MS-PBEl run on NbVCr4 [F-43m] finished: DOS near E_F (about ±0.4 eV) = 1.095 states/eV per atom
GGA-PBEsol run on BeHgS2 (beryllium mercury sulfide) [I-42d, #122] (remark: without LO-TO splitting) finished: highest phonon wavenumber at q = 0 (without LO–TO splitting) = 536 1/cm
r²SCAN run on Cu-Au-Sn compound CuAuSn8 [C222, #21] finished: mean bond length at the Cu site for 8-fold coordination = 2.787 Å
MACE-MPA-0 (machine-learned potential) run on Ni-Zn-Al compound Ni6ZnAl8 [R-3, #148], substitutional Cu impurity at the Al site (Cu_Al) (11-fold site), substitution level 1/16 finished: energy of substitution = 1.31 eV
optPBE-vdW run on Sc-Ru-Co-Ga compound Sc3RuCoGa4 [P-6, #174] finished: DOS near E_F (about ±0.4 eV) = 0.589 states/eV per atom
r²SCAN+D4 run on HgBi2 [P-3m1], (11-20) surface, 9.0 Å film finished: surface energy per unit area = 0.38 J m-2
r²SCAN run on La2LuScO6 (lanthanum lutetium scandium oxide) [P-6m2, #187], substitutional Cl impurity at the O site (Cl_O) (next to 3 Lu), substitution level 1/24 finished: net magnetic moment of the simulation cell (spin only) = 1 μB, highest spin moment of any atom = 0.060 μB
rVV10 run on AgP2VS6 [P2/c, #13], isolated sheet, layer count 1 (remark: not the ground state) finished: cleavage energy = 0.35 J m-2
rev-vdW-DF2 run on rock salt TaC(001) surface, 11.1 Å slab (remark: doubtful: it includes the strain energy of another functional's geometry) finished: surface energy per unit area = 1.98 J m-2; vs experimental value: TaC (phase not stated): mean surface energy = 1.29 J/m² (1373 K)
HSE run on BaCu8P4 (barium copper phosphide) [P-1, #2], substitutional Au impurity at the Cu site (Au_Cu) (11-fold site), substitution level 1/16 finished: energy of substitution = 0.57 eV
HSE run on In4NP2As [P1, #1], substitutional Ru impurity at the In site (Ru_In) (site 3 of 4), substitution level 1/16 finished: calculated HOMO-LUMO gap = 0.000 eV
OFR2 run on Ta5NbW6 [Immm], neutral W vacancy (next to 1 Nb and 7 Ta), 24-atom cell, from the pure elements (remark: doubtful: it includes the strain energy of another functional's geometry) finished: formation energy E_f = 3.34 eV
r²SCAN+SOC run on SrCuP [P-6m2], neutral P vacancy, 24-atom cell, from the pure elements finished: formation energy E_f = 3.77 eV
HSE run on Zn2SnGeP4 [I-4, #82] finished: calculated E_gap = 1.95 eV
r²SCAN run on YCuSb2 (yttrium copper antimonide) [P4/nmm, #129], (100)-oriented surface, 6.4 Å slab finished: DOS near E_F (about ±0.2 eV) = 0.470 states/eV per atom
HISS run on Sr2GdRuO6 [P21/c], neutral Gd-on-Sr antisite, 40-atom cell (remark: not the ground state) finished: calculated maximum gap around the Fermi energy = 0.989 eV, calculated HOMO-LUMO gap = 0.989 eV, net magnetic moment of the simulation cell (spin only) = 46 μB, highest spin moment of any atom = 6.954 μB